First-principles data

compound & space group & case & theory & remark & result \\
\hline
the gas-phase reaction AlCl2(NMe2) → AlCl(NMe2) + Cl & - & - & a collision-limit estimate on CCSD(T)//PBE0-D3(BJ) & not checked against measurements & upper-bound log10 k(p→∞) at 200 °C, with k in s⁻¹ -37.0; upper-bound log10 k(p→∞) at 300 °C, with k in s⁻¹ -27.6; upper-bound log10 k(p→∞) at 400 °C, with k in s⁻¹ -20.9 \\
aqueous HF + H$_{3}$PO$_{4}$ etch step that breaks the Si-O bond of the SiO$_{2}$ model cluster Si(OSiH$_{3}$)$_{2}$(OH)-OSiH$_{3}$ & - & 3 additional explicit water molecules, 1 M preassociated etchant, associative pathway & PBE0-D3(BJ)/SMD//B3LYP-D4 & this method missed its lab check; in ωB97M-V/SMD it lies below a neighboring minimum, so is no barrier from that side & relative free energy of the second transition structure (H transfer) at 25 °C, with the sum of the isolated reactants set to zero 40.8 kJ/mol \\
a free-standing (11-20) film of 11 cation layers cut from wurtzite (P63mc) ZnO & - & bare & r2SCAN+rVV10 & this method missed its lab check & deviation of the cation interplanar spacing d_1,2 from its bulk value (planes indexed from the surface, averaged over the two film surfaces) -17.1 %; deviation of the cation interplanar spacing d_2,3 from its bulk value (planes indexed from the surface, averaged over the two film surfaces) 4.5 %; deviation of the cation interplanar spacing d_3,4 from its bulk value (planes indexed from the surface, averaged over the two film surfaces) -1.7 %; deviation of the cation interplanar spacing d_4,5 from its bulk value (planes indexed from the surface, averaged over the two film surfaces) 0.7 %; deviation of the cation interplanar spacing d_5,6 from its bulk value (planes indexed from the surface, averaged over the two film surfaces) -0.1 % \\
amorphous indium gallium zinc oxide with an atomic ratio of In:Ga:Zn = 1:4:1 & - & O atom (bonded to 2 In and 2 Ga; to 1 In and 2 Ga without the defect; 2.74 Å from the defect) at an O vacancy (charge 0; the missing O was bonded to 1 In and 2 Ga; nearest metals Ga at 1.6 Å, Ga at 1.7 Å, In at 2.0 Å, Ga at 3.0 Å and Ga at 3.3 Å) & DFT (r2SCAN) & such values missed their lab check; a learned potential made the glass & oxygen-17 quadrupolar coupling C_Q -3.12 MHz; η$_{Q}$ 0.49 \\
baddeleyite-type HfO$_{2}$ & - & $\mathrm{N_{O}}$ defect, charge 0, spin 1/2, on the O site with 3 Hf at a mean 2.08 Å, about C1 symmetry, nucleus: Hf with 6 O at 2.05 to 2.27 Å and 1 N at 2.11 Å, 2.11 Å from the atom with the most spin & r2SCAN on HSE06 geometries & this charge is never the stable one & Voronoi spin population of the atom 0.003 electrons \\
surface-bound CH$_{3}$NH$_{2}$ on aluminum-terminated Al$_{3}$Ta(110) & - & - & detailed balance with unit sticking on optB88-vdW//rev-vdW-DF2 & the same calculation in rev-vdW-DF2 missed its lab check on binding energies & log10(k$_{des}$/s⁻¹) at 200 °C 5.6; log10(k$_{des}$/s⁻¹) at 300 °C 7.5; log10(k$_{des}$/s⁻¹) at 400 °C 8.7 \\
beta-Si$_{3}$N$_{4}$ & P6$_{3}$/m, No. 176 & ($\mathrm{Al_{Si}}$–$\mathrm{H_{i}}$) defect complex, defect charge 0, C1 point symmetry & HSE06 at r2SCAN's lattice & - & length of the defect's H-N bond 1.056 Å; H···N distance from the defect H atom to the nearest acceptor it points toward 1.677 Å \\
Mg1 O1 & Fm$\bar{3}$m, No. 225 & $\mathrm{N_{O}}$ defect, charge -1, atom: O with 6 Mg at 2.06 to 2.14 Å, 3.0 Å from the defect & r2SCAN ΔSCF & such values missed their lab check & E$_{B}$(O 1s) − E$_{B}$(O 1s, perfect crystal) -0.54 eV; initial-state contribution to the O 1s core-level shift relative to the perfect crystal -0.52 eV; final-state contribution to the O 1s core-level shift relative to the perfect crystal -0.02 eV \\
gaseous triisopropylgallium (Ga(iPr)3) & - & C atom (bonded to 3 H and C; one of 6 alike), molecule in vacuo & RPBE ΔSCF on r2SCAN+rVV10 geometries & its lab check passed, but lacked some of these elements & E$_{B}$(C 1s) (E$_{vac}$ = 0, calibrated to one experimental line) 290.12 eV; ΔBE(C 1s) vs. gas-phase CH$_{4}$ (reference C bonded to 4 H) -0.73 eV \\
gas-phase reaction Li(NEtMe) → LiH + MeN=CHMe & - & - & ωB97M-V//PBE0-D3(BJ) & not checked against measurements & ΔH_298K for the reaction 128.6 kJ/mol; G(products) − G(reactants) at 298 K and 1 bar 88 kJ/mol; G(products) − G(reactants) at 500 K and 1 bar 59 kJ/mol; G(products) − G(reactants) at 700 K and 1 bar 30 kJ/mol \\
gaseous RhH(SiHCl2)(MeCp) & - & - & ωB97X-D3(BJ) & - & magnitude of the dipole moment 2.65 D \\
reaction Ti(CH3CH(CH3)O)4(g) + 2 SiH4(g) → TiSi2(s) + 4 CH3C(CH3)O(g) + 6 H2(g) & - & - & ωB97M(2) with measured sublimation enthalpies and rev-vdW-DF2's formation energy of the solid & the same calculation in ωB97M-V missed its lab check & Δ$_{r}$H(298 K) 4.38 eV \\
gaseous Mo(O)Et & - & name: ethyloxomolybdenum & ωB97M-V without VV10//ωB97X-D3(BJ) & - & permanent electric dipole moment 3.98 D \\
Al(CH3CH(CH2)CH3)2 + RhCl(PF3)2 → Al(CH3CH(CH2)CH3)2Cl + Rh(PF3)2 (all species adsorbed, RhAl(110), Al/Rh termination) & - & - & RPBE//rev-vdW-DF2 & this method puts whole depositions too far uphill; an adsorbate has partly split & ΔE$_{rxn}$ (species adsorbed separately) -0.77 eV \\
(110)-oriented silicon in which every top surface atom carries one H atom & - & etch step (*Si)(*SiH)2SiH + HBr(g) → (*Si)(*SiH)2SiBr + H2(g) (HBr replacing H), A$_{cell}$ = 1.25 nm² & r2SCAN+rVV10 & - & zero-point contribution to the activation barrier measured from the adsorbed reactant -0.02 eV; zero-point energy difference, transition state minus isolated reactants 0.00 eV; zero-point vibrational energy (ZPVE) correction to the pre-reaction adsorption energy 0.02 eV; vibrational zero-point energy of the separated products relative to that of the separated reactants -0.07 eV \\
gaseous SiH3(OPh) & - & name: (phenoxy)silane & ωB97M-V//ωB97X-D3(BJ) & - & C 2p character of the orbital vacated on vertical ionization 80 %; O 2p character of the orbital vacated on vertical ionization 17 %; root-mean-square (RMS) radius of the orbital from which the electron is removed in vertical ionization 2.0 Å \\
bare (100) face of TiN & - & reaction [C4H7O]* + Mo(cht)(CO)3 → [C4H7O]Mo(cht)(CO)2* + CO (Mo(cht)(CO)3 = tricarbonyl(cycloheptatriene)molybdenum) at a full inhibitor layer of butanal (bound by butanal → C4H7O* + ½ H2; 5.6 per nm²), in-plane cell area 1.78 nm² & r2SCAN+rVV10 & a spectator ligand has slipped on or left its metal & d(Mo–O) of the reacting pair at the TS 2.73 Å; d(Mo–C) of the reacting pair at the TS 3.74 Å \\
reaction MoCp2* → Mo(Cp)* + (Cp)* on Mo(321) & - & - & optB88-vdW//rev-vdW-DF2 & the same calculation in rev-vdW-DF2 missed its lab check; the barrier may be too low, as DFT didn't follow the whole path & forward activation barrier from the adsorbed reactant 0.29 eV \\
Al3 Sc1 & Pm$\bar{3}$m, No. 221 & freestanding 3.03 nm thick membrane with (110) surface orientation, made, 21 atomic planes, both outermost planes Al, [001] transport at 300 K, from projections onto atom-centered spheres & DFT (r2SCAN) & - & G$_{layer}$/G$_{total}$ (ballistic, layer 1 from the top, Al) 3.4 %; fraction of the ballistic conductance carried by layer 2 from the top (Al/Sc) 9.2 %; G$_{layer}$/G$_{total}$ (ballistic, layer 3 from the top, Al) 2.0 %; fraction of the ballistic conductance carried by layer 4 from the top (Al/Sc) 7.7 %; G$_{layer}$/G$_{total}$ (ballistic, layer 5 from the top, Al) 2.1 %; fraction of the ballistic conductance carried by layer 6 from the top (Al/Sc) 7.3 % \\
H-covered In0.25Ga0.75N(0001) & - & reaction Mg(C5H5)2(g) + H* → MgC5H5* + C5H6(g) (exchange with a surface group; the molecule's C atom bonds to the surface group's H atom, and the rest of the molecule stays on the surface) at a surface Ga atom, H on three top atoms in four, 1.11 nm² cell & RPBE//r2SCAN+rVV10 & not checked against measurements; one random arrangement of the alloy & E$_{a}$ (relative to an intermediate) 1.19 eV; TS energy vs. separated reactants 1.71 eV; reverse activation energy from an intermediate 0.13 eV; overall energy barrier including desorption (largest rise from any state to a later one) 1.71 eV \\
α-cristobalite SiO2(101) with 4.9 single silanols per nm² & - & reaction OH* + MeSO3H → O3SMe* + H2O (surface group's replacement), 1.63 nm² cell & ωB97M-V//r2SCAN+rVV10 with a CCSD(T) cluster correction & not checked against measurements & reactant adsorption energy (negative if bound) -0.99 eV; overall reaction energy, from separated reactants to separated products -0.33 eV; energy change from separated reactants to products still adsorbed on the surface -0.84 eV; desorption energy of the gas-phase product 0.51 eV \\
C1 W1 & P$\bar{6}$m2, No. 187 & WC structure, sheared on the (0001) plane in the [1$\bar{1}$00] direction, all other stresses zero & DFT (r2SCAN) & - & shortest W–C bond length at peak stress among bonds present in the unstrained crystal 2.08 Å; maximum W–C bond length at peak stress (bonds as defined in the unstrained crystal) 2.48 Å \\
reaction Ru(acac)2(CO)2* → Ru(CH3C(O)CHC(CH2)O)(acac)(CO)2* + H* on Ru(0001) precovered with 7.5 H per nm² & - & 1.59 nm² cell, acac: acetylacetonate & harmonic transition-state theory on optB88-vdW//rev-vdW-DF2 & the same calculation in rev-vdW-DF2 missed its lab check on clean surfaces' barriers; may be too fast, as any rise to the separated fragments isn't counted & log10 k$_{fwd}$ (s⁻¹) at 200 °C 12.0; log10 k$_{fwd}$ (s⁻¹) at 300 °C 12.3; log10 k$_{fwd}$ (s⁻¹) at 400 °C 12.4 \\
lone Hf atom on substrate-free pristine single-layer graphene & - & in its adsorbed configuration & r2SCAN+rVV10 & - & Hf Bader charge 0.74 e; closest Hf–C distance 2.47 Å \\
ring opening of adsorbed cyclo[C(CC)CCHCHCH] to adsorbed CCHCHCHCCC on the mixed Al/Ni-terminated NiAl(110) surface & - & - & optB88-vdW//rev-vdW-DF2 & the same calculation in rev-vdW-DF2 missed its lab check & forward activation barrier from the adsorbed reactant 1.53 eV \\
stannite-type Cu$_{2}$ZnGeTe$_{4}$ & - & structure optimized with r2SCAN & r2SCAN with spin–orbit coupling + Boltzmann transport with a constant mean free path & the same calculation in r2SCAN missed its lab check; without dispersion, so weakly bound layers or chains may lie too far apart; its Fermi surface is small, so slight doping could change this greatly; it has a gap, or nearly one, in some functional, so may be no metal; a component's sign depends on the scattering that is assumed & ordinary R$_{H}$ at 295 K (H ∥ a, low-field limit, negative if electron-like) -70.4 ×10⁻¹⁰ m³/C; low-field ordinary Hall coefficient R$_{H}$ at 295 K for B ∥ c -136 ×10⁻¹⁰ m³/C; low-field ordinary Hall constant at 295 K, averaged over field directions (positive if hole-like) -92.3 ×10⁻¹⁰ m³/C \\
a-GaZnO (Ga:Zn = 2:1) & - & O atom (neighbours Ga at 1.81 Å (which has 4 O), Ga at 1.85 Å (4 O), Ga at 2.17 Å (4 O); 2.59 Å from the defect) at an O vacancy holding one H (charge -1; as H on metal; the missing O was bonded to 3 Ga; nearest metals Ga at 1.4 Å, Ga at 1.6 Å, Ga at 2.2 Å, Ga at 3.4 Å and Zn at 3.4 Å) & LAK ΔSCF on r2SCAN geometries & not checked against measurements; a learned potential made the glass; metals trap two of the electrons, and in HSE06 such forms are almost never as stable as charge +1; without the cell's charged background, about 0.2 eV higher per unit of positive charge & ΔBE(O 1s) relative to the O mean in the defect-free film -0.17 eV \\
ZnSe & F-43m & coherent twin boundary on (111), a rotation twin, with 2×10²⁰ free holes per cm³ & DFT (r2SCAN) & - & expansion normal to the fault plane 0.014 Å \\
amorphous InGaZnO4 (cooled at 3 K/ps) & - & O atom (bonded to 2 In, 1 Ga and 1 Zn; 2.70 Å from the defect) at an O vacancy holding one H (charge -1; as H on metal; the missing O was bonded to 2 Ga and 1 Zn; nearest metals Zn at 1.4 Å, Ga at 1.4 Å, Ga at 2.0 Å, Zn at 3.4 Å and Zn at 3.7 Å) & LAK on r2SCAN geometries & such values missed their lab check; a learned potential made the glass; it may ionize in a larger cell; metals trap two of the electrons, and in HSE06 such forms are almost never as stable as charge +1 & oxygen-17 quadrupolar coupling C_Q 2.39 MHz \\
porous organosilicate glass (SiCOH) with a CH3:Si ratio of 2:3 (Si$_{27}$C$_{18}$O$_{45}$H$_{54}$ model) & - & reaction Si-O + HBr → Si-Br + H-O of one molecule with one Si-O bond, for one representative 1.62 Å Si–O bond, attacked Si coordinated by 4 O, leaving O by 2 Si, Si–O–Si angle 141° & r2SCAN on r2SCAN+rVV10 geometries & barely checked against measurements; the glass is a bond-switching model; probably about 0.2 eV too low, to judge by coupled cluster on molecules & barrier height ΔE‡ relative to the infinitely separated molecule and glass 1.42 eV; activation barrier ΔE‡ referenced to the molecule's most stable precursor state at the bond 1.59 eV \\
sinoite (Si$_{2}$N$_{2}$O) & - & ($\mathrm{N_{O}}$–$\mathrm{O_{N}}$) defect complex, charge 0, atom: N with 2 Si at 1.59 to 1.63 Å, part of the defect & r2SCAN ΔSCF & such values missed their lab check & E$_{B}$(N 1s) − E$_{B}$(N 1s, perfect crystal) -2.31 eV; initial-state contribution to the N 1s core-level shift relative to the perfect crystal -2.04 eV; final-state contribution to the N 1s core-level shift relative to the perfect crystal -0.27 eV \\
amorphous indium gallium zinc oxide with an atomic ratio of In:Ga:Zn = 1:1:4 & - & Zn atom (bonded to 4 O; 3.68 Å from the defect) at interstitial H (charge -1; as H on metal; nearest metals Zn at 1.7 Å, Zn at 1.7 Å, In at 2.8 Å, Ga at 3.0 Å and Zn at 3.4 Å) & DFT (r2SCAN) & such values missed their lab check; a learned potential made the glass; usually not the lowest form at this charge & ⁶⁷Zn C_Q -16.4 MHz; η$_{Q}$ 0.51 \\